First-principles data

rhombohedral ordered Sr0.5Ca0.5Te (R3m, rhombohedral); LDA (remark: doubtful: it includes the strain energy of another functional's geometry); total energy with respect to the P4/mmm structure 50.83 meV per atom
orthorhombic intermetallic TiGa (Cmcm, orthorhombic); PET-MAD-S 1.6 (machine-learned potential); total energy with respect to the P4/mmm structure 28.64 meV per atom